{"compound": "WSi", "space_group": "P4/nmm", "method": "r2SCAN meta-GGA", "magnetic moment per atom [μB per atom]": 0.0}